Calculated properties

Task: estimate the PBEsol on HSE06 geometries result for a N self-interstitial complexed with a N self-interstitial in GaN (charge +1, spin 1/2, about C1 symmetry, nucleus: Ga with 4 N at 1.93 to 1.94 Å, 2.72 Å from the atom with the most spin) (remark: the isotropic part lacks core polarization).
Answer: ⁶⁹Ga isotropic hyperfine coupling 67.4 MHz and ⁶⁹Ga anisotropic hyperfine parameter b (A∥ = a + 2b) 4.19 MHz